DFT results

H$_2$O$_2$ adsorbed on Ir(111) with a precoverage of 2.9 CH$_2$CHCH$_2$ nm⁻², 1.03 nm² cell by r2SCAN+rVV10//rev-vdW-DF2 (remark: the same calculation in rev-vdW-DF2 missed its lab check on clean surfaces; it binds differently on the clean surface) → E$_{ads}$ − E$_{ads}$(clean surface), positive if weaker 0.13 eV
Ge-Si bond breaking by OH⁻(aq) in SiGe modeled as a Ge(SiH$_3$)(OH)$_2$-SiH$_3$ cluster, 4 further explicit waters, etchant at 1 mol/L, associative path by ωB97M-V/SMD//B3LYP-D4 (remark: this method missed its lab check) → E$_{elec}$(PC) rel. to isolated reactants -85.8 kJ mol⁻¹